First-principles data

According to r2SCAN+SOC, a neutral Ar interstitial in Mg2Pt6B [P4/mmm] (36-atom cell) has an average DOS within approximately ±0.4 eV of the Fermi level of 0.455 states/eV per atom.
According to MS0, MoV₈Hf₃ [Cm] has an average DOS within approximately ±0.4 eV of the Fermi level of 1.508 states/eV per atom.
At the optB88-vdW level, Ta₂Zr₂Se₇S [P3m1] (far pair) shows an average DOS within approximately ±0.4 eV of the Fermi level of 0.384 states/eV per atom.
According to rVV10, neutral V_{Fe} in FeMnBr₄ [R3̄m] (24-atom cell) has an average DOS within approximately ±0.4 eV of the Fermi level of 0.702 states/eV per atom, a spin polarization near the Fermi level of 8.35 %, a net spin magnetization integrated over the cell of 33.69 Bohr magnetons and a largest single-site spin moment (m_max) of 4.492 Bohr magnetons.